Calculated properties

| compound | symmetry | case | theory | surface formation energy [J/m2] |
|---|---|---|---|---|
| MgCu2In | Fm-3m, No. 225 | (110) face, 4.4 Å thin film | PET-OMat-S (machine-learned potential) | 0.82 |
| CaYRh4Sn2 | P-6m2, No. 187 | (11-20) face, 11.1 Å thin film | PBEsol | 1.40 |
| Au4Ag3Al | P4/mmm, No. 123 | (110) face, 8.4 Å thin film | r2SCAN | 0.98 |
| Ir2CuZn | P4mm, No. 99 | (110) face, 3.8 Å thin film | r2SCAN | 2.34 |